Formula	Symmetry	Method	Remark	m_h* (harmonic average over directions) [mₑ]
Lu3CuO6	P-1	vdW-DF-C09	doubtful	1.220
CaTa2O6	P4/mmm	LDA	doubtful	1.437